DFT results

## Ti₆VSb₂ (#189), neutral nitrogen at an interstitial site (Nᵢ), 27 atoms per supercell, pure elements as reference
SCAN+rVV10 results
remark: doubtful: it includes the strain energy of another functional's geometry
defect formation energy: -3.18 eV